Calculations on the (010) surface plane of orthorhombic NiAu5Cu6 in Cmmm (5.8 Å thin film) with HISS (remark: doubtful: it includes the strain energy of another functional's geometry) yield a surface formation energy of 1.21 J/m2.